zircon-type HfSiO4, Nb substituting for Hf, using elemental reference phases for the atomic chemical potentials | HSE06 (remark: a hybrid suits this metal reservoir poorly; not checked against measurements) | defect formation energy at mid-gap: 3.55 eV | most stable charge state with the Fermi level at midgap: 1 e | defect formation energy ΔH_D,q (q = +1, E_F = E_V): -0.06 eV | defect formation energy ΔH_D,q (q = 0, E_F = E_V): 3.75 eV | defect formation energy ΔH_D,q (q = -1, E_F = E_V): 9.26 eV
bcc-W(110)/rs-TiN(111)/bcc-W(110) with an N-terminated, 7-atomic-layer TiN film, from bottom to top, 10:9:10 cell coincidence, strain no more than 1.3%, close-packed rows aligned | r²SCAN (remark: an idealized interface) | electrons lost per unit area by the lower W (Bader analysis, negative if gained): 10.8 e/nm² | electrons lost per unit area by the TiN (Bader analysis, negative if gained): -21.5 e/nm² | upper tungsten net Bader charge per unit area: 10.8 e/nm²
amorphous multicomponent oxide with In, Ga and Zn cations in a mole ratio of 4:2:3, O atom (bonded to 4 In at 2.18 to 2.31 Å), quenched sample no. 3, free of defects | HSE06 on r2SCAN geometries (remark: such values missed their lab check; a learned potential made the glass) | ¹⁷O quadrupolar coupling constant C_Q: -2.40 MHz
gaseous OsO4⁺, doublet, cation of: osmium tetroxide | ωB97X-D3(BJ) | zero-point vibrational energy: 0.311 eV | lowest normal-mode frequency (harmonic): 184 cm-1 | highest vibrational frequency in the harmonic approximation: 1124 cm-1
polar orthorhombic Hf0.5Zr0.5O2 (S.G. 29, Pca21), 3.12% O site vacancies, uncompensated, (111) film, ε_xx = ε_yy = 0%, single SQS cell (Hf16Zr16O62) | LDA (remark: not checked against measurements) | unit-cell parameter a: 5.195 Å | b-axis length: 5.002 Å | lattice constant c: 4.989 Å
gas-phase dissociative ionization e⁻ + InF3(SMe2) → InF2(SMe2) + F⁺ + 2 e⁻ | ωB97M-V//ωB97X-D3(BJ) (remark: not checked against measurements) | reaction threshold energy from thermochemistry at 0 K: 22.14 eV
gaseous AlCl3(thf), name: trichloro(tetrahydrofuran)aluminium | ωB97M-V without VV10//ωB97X-D3(BJ) | magnitude of the dipole moment: 7.42 D
Cu (100), bare, reaction Hf(NEtMe)4 → C12H31HfN4* + H* (by C-H scission; Hf(NEtMe)4 = tetrakis(ethylmethylamido)hafnium), 1.01 nm² surface unit cell, gas-phase pressure of 10 Pa | transition-state theory on optB88-vdW//r2SCAN+rVV10 (remark: r2SCAN+rVV10 missed its lab check on sticking probabilities; crowded by its periodic images; with estimated vibrations) | Arrhenius activation energy referenced to the adsorbed state at 250 °C: 1.02 eV | log10 of the forward rate constant from the adsorbed state (s⁻¹) at 250 °C: 2.6 | log10 of the reverse rate constant in s⁻¹ at 250 °C: 5.5 | decadic logarithm of the reaction probability per incident molecule at 250 °C: -3.2
bare amorphous InGaZnO4 substrate, C atom (in C2H5; bonded to 2 H and C, and to Ga of the surface) of reacted GaEt3 (split into C4H10Ga (on O) and C2H5 (on Ga)), surface coverage 0.86 nm⁻² | PBEsol ΔSCF on r2SCAN+rVV10 geometries (remark: not checked against measurements; one small patch, and a learned potential made the glass; other products may be lower) | core-level C 1s binding-energy shift (relative to C bonded to 2 H, C and Ga in gaseous GaEt3): -0.14 eV
the gas-phase reaction AlBr → Al + Br | a collision-limit estimate on ωB97M(2)//PBE0-D3(BJ) with Lindemann falloff (remark: not checked against measurements) | log₁₀ k_ub (s⁻¹), upper bound at T = 300 °C and p(N2) = 100 Pa: -33.1
the gas-phase dissociation AsMe2 → AsMe + CH3 | CCSD(T)//ωB97X-D3(BJ) (remark: not checked against measurements) | bond dissociation energy at 0 K: 2.48 eV
gas-phase abstraction MoH2Cp2 + O → MoHCp2 + OH | transition-state theory with Eckart tunneling on r2SCAN-D4//ωB97X-D3(BJ) (remark: not checked against measurements; in ωB97M-V at 300 °C it's limited by collisions, so only an upper bound; overstated, as the saddle lies below the reactants; the pair may be trapped as a complex) | base-10 logarithm of the limiting high-pressure rate constant k_∞ in cm³ molecule⁻¹ s⁻¹ at 100 °C: -9.2 | base-10 logarithm of the limiting high-pressure rate constant k_∞ in cm³ molecule⁻¹ s⁻¹ at 200 °C: -9.2 | base-10 logarithm of the limiting high-pressure rate constant k_∞ in cm³ molecule⁻¹ s⁻¹ at 300 °C: -9.2 | base-10 logarithm of the limiting high-pressure rate constant k_∞ in cm³ molecule⁻¹ s⁻¹ at 400 °C: -9.1
β-Si3N4(0001) with 6.0 NH2 and 6.0 NH per nm², then modified (NH2 replaced by Cl: 0.7 per nm²), recoil ejection of Cl from the surface, kick along the outward normal to the Cl atom, which has 1 Cl-Si bond to the surface and lies 0.48 Å below the highest atom, 1.50 nm² cell at 0 K | r2SCAN molecular dynamics (remark: not checked against measurements; the fragment may still share charge with the slab where its flight was stopped) | threshold recoil energy: 6.26 eV | recoil threshold in units of the frozen-atom removal energy: 1.27
amorphous WO3 with 4.1 OH per nm² (a model of tungsten's native oxide), reaction O-[C3H9Si]* + HfCl4 → O-HfCl3* + [C3H9Si]Cl at a full inhibitor layer of (dimethylamino)trimethylsilane (bound by SiMe3(NMe2) + H* → SiC3H9* + C2H7N; 2.7 per nm²), less one molecule per cell,, 1.46 nm² cell | optB88-vdW//r2SCAN+rVV10 (remark: not checked against measurements; one patch of a glass that a learned potential made) | E_TS − E(separated reactants): 0.76 eV | energy barrier with respect to the adsorbed state: 1.97 eV | energy change of reaction from isolated reactants to adsorbed products: -0.93 eV | net reaction energy with reactants and products at infinite separation: -0.24 eV
α-cristobalite SiO2(101) with 4.9 single silanols per nm², Hf atom (in C2H8AlHfO3; bonded to 3 O, and to 2 O of the surface) of the adsorbed product of the step Hf-O-H* + AlMe3 → Hf-O-AlMe2* + CH4 (earlier: HfCl4 binds at O-H and loses Cl as HCl, then H2O replaces the grafted group's Cl with OH, releasing HCl (three times)), coverage 0.61 per nm² | r2SCAN on r2SCAN+rVV10 geometries (remark: the product may have lower forms) | ground-state q_Bader(Hf): 2.61 e | Bader charge on Hf in the core-hole state, including the charge of the hole: 2.77 e | adsorbate's uptake of Bader electrons in response to core ionisation (overstates the charge transfer): 0.33
YRe4Si2 in P4_2/mnm, #136, r2SCAN lattice parameters and atomic positions | PBEsol + Boltzmann transport with a constant mean free path (remark: not checked against measurements) | orbital contribution to the transverse MR ratio (3-axis avg., B·λ = 100 T·nm): 1.3 % | orbital contribution to the transverse MR ratio (3-axis avg., B·λ = 1000 T·nm): 41 % | longitudinal Lorentz-force magnetoresistance Δρ/ρ_0 (three-axis mean, B × mean free path = 100 T nm): 0.67 % | longitudinal Lorentz-force magnetoresistance Δρ/ρ_0 (three-axis mean, B × mean free path = 1000 T nm): 18 %
gas-phase dissociative electron attachment e⁻ + SnMe3(NMe2) → SnMe3⁻ + NMe2 | B2GP-PLYP-D3(BJ)//ωB97X-D3(BJ) (remark: not checked against measurements) | reaction threshold energy from thermochemistry at 0 K: 1.18 eV
surface reaction MoI4(ads) + SiCl3(ads) → MoI3(ads) + SiCl3I(ads) on Si-terminated tetragonal MoSi2(112) | RPBE//rev-vdW-DF2 (remark: the surface itself rearranges; only an estimate, as no saddle converged) | activation barrier with respect to the separately adsorbed reactants: 1.55 eV
bare (111)-oriented silver surface, ordered monolayer of the thiol C4H10S (R-SH → RS* + ½ H2, R = butyl), grafting density 4.63 molecules/nm², 1 per simulation cell | optB88-vdW on rev-vdW-DF2 geometries (remark: not checked against measurements; noisy by about 0.05 eV) | bare-substrate work function: 4.78 eV
SnMo6S8 Chevrel phase, r2SCAN lattice parameters and atomic positions | HSE06 | resistivity–mean free path product for transport along a, constant-λ approximation: 40.0 ×10⁻¹⁶ Ω m² | ρ₀λ product along c (constant mean free path approximation): 29.1 ×10⁻¹⁶ Ω m² | resistivity × mean free path (constant MFP, based on direction-averaged conductivity): 35.6 ×10⁻¹⁶ Ω m²
Σ97 (5 5 12)[1-10] symmetric tilt grain boundary in bcc Mo | r²SCAN (remark: this method missed its lab check) | interfacial energy of the grain boundary: 1.678 J/m2 | grain boundary excess volume per unit area: 0.22 Å
an isolated pair of neutral Li and Fe atoms, lowest electronic state found, spin-unrestricted | scalar-relativistic r2SCAN | net unpaired electron count at an internuclear distance of 0.3 Å: 1 | net unpaired electron count at an internuclear distance of 0.35 Å: 1 | net unpaired electron count at an internuclear distance of 0.4 Å: 1 | net unpaired electron count at an internuclear distance of 0.45 Å: 1 | net unpaired electron count at an internuclear distance of 0.5 Å: 1 | net unpaired electron count at an internuclear distance of 0.6 Å: 1
non-crystalline In-Ga oxide of metal composition In:Ga = 1:5, In atom (bonded to 5 O; 2.63 Å from the defect) at interstitial H (charge -1; as a hydroxyl; nearest metals Ga at 2.4 Å, Ga at 2.4 Å, In at 2.5 Å, In at 2.6 Å and Ga at 3.0 Å) | r²SCAN (remark: such values missed their lab check, which had only other elements; a learned potential made the glass; metals trap two of the electrons, and in HSE06 such forms are almost never as stable as charge +1; the sign means little, as η is near 1) | QCC C_Q for In-115: -278 MHz | EFG tensor asymmetry: 0.99
gas-phase reaction HfCpCl3 + Si(NH2)4 → Hf(NHSi(NH2)3)CpCl2 + HCl, second reactant: a molecular model of an amino group; surface modeled: silicon nitride | PW6B95-D3(BJ)//ωB97X-D3(BJ) (remark: not checked against measurements; the pair has a much lower bound form, so the molecule may stay on the site instead; the new group bends back onto the metal, which a surface may not allow) | reaction enthalpy ΔH_r (298 K): 19.0 kJ mol⁻¹
an isolated pair of neutral Rb and I atoms, lowest electronic state found, spin-unrestricted | scalar-relativistic r2SCAN | net unpaired electron count at an internuclear distance of 1.3 Å: 2 | net unpaired electron count at an internuclear distance of 1.4 Å: 2 | net unpaired electron count at an internuclear distance of 1.5 Å: 0.00 | net unpaired electron count at an internuclear distance of 1.6 Å: 0.00 | net unpaired electron count at an internuclear distance of 1.8 Å: 0.00 | net unpaired electron count at an internuclear distance of 2 Å: 0.00
Ni2Si in Pnma, (102) surface, outer planes as cut: Ni/Ni/Si/Si at depths of 0.0/0.5/0.7/0.8 Å, axes: 5.0 × 3.7 × 7.0 Å | RPBE//rev-vdW-DF2 (remark: not checked against measurements) | surface formation energy (at mid-range chemical potentials): 1.65 J/m2
the gas-phase dissociative ionization e⁻ + PtMe3(OH) → PtMe3 + OH⁺ + 2 e⁻ | CCSD(T)//ωB97X-D3(BJ) (remark: not checked against measurements) | reaction threshold energy from thermochemistry at 0 K: 16.12 eV
Cl interstitial in amorphous In-Ga-O (In:Ga = 3:1), charge -1, as a chloride ion, with Cl bonded to In at 2.47 Å, In at 2.64 Å, Ga at 2.69 Å | r²SCAN (remark: a learned potential made the glass) | highest local vibrational mode frequency of the defect (harmonic, frozen host): 265 cm-1 | Bader partial charge on that chlorine: -0.64 e
3C-SiC, Ir substituting for C, q = +1 | r2SCAN + T-matrix (remark: not checked against measurements; the defect's scattering is probably a little low; a weak resonance can come from the cell's size) | resonance frequency for phonon scattering: 2.9 THz
Mo3Si in Pm-3n, interstitial P | PBEsol (remark: not checked against measurements; a host atom left its site as it relaxed) | formation energy relative to the most stable P site in the extreme Mo-rich limit, where a native defect has zero formation energy: 7.02 eV | formation energy relative to the most stable P site in the extreme Si-rich limit, where a native defect has zero formation energy: 4.77 eV | relative formation energy of P (most stable site = 0) at chemical potentials midway between the two limits: 5.62 eV
the aqueous cleavage of the Si-C bond of Si(OSiH3)3-CH3 (a cluster model of a low-k organosilicate) by H3PO4, 3 further explicit waters, etchant at 1 mol/L, direct path with no adduct | ωB97M-V/C-PCM//B3LYP-D4 (remark: this method missed its lab check) | ΔG of the reactant complex vs. separated reactants (25 °C): 32.7 kJ mol⁻¹ | Gibbs energy of the transition state relative to the separated reactants (Si-O forms, Si-C breaks and 2 H transfers, 25 °C): 193.4 kJ/mol | product-complex free energy at 25 °C, referenced to the free reactants: -67.2 kJ mol⁻¹
sapphire (Al2O3), Y substituting for Al, charge +1, spin 1/2, about C1 symmetry, nucleus: Al with 5 O at 1.79 to 2.00 Å, 2.34 Å from the atom with the most spin | HSE06 (remark: the isotropic part lacks core polarization) | smallest-magnitude principal component of A(²⁷Al): -15.7 MHz | aluminum-27 A-tensor principal value ranked second by magnitude: -16.4 MHz | largest-magnitude principal component of A(²⁷Al): -17.1 MHz